First-principles data

Mg2ZnS3 [#36]; r2SCAN+rVV10; bulk modulus 67 GPa
andalusite-type Al2GeO5; HSE; calculated least direct gap 5.70 eV
ordered Hf0.8Ti0.2C [#87]; r²SCAN; bulk modulus 246 GPa
BaSiN2 [#64]; r²SCAN; net magnetic moment 0.00 μB per atom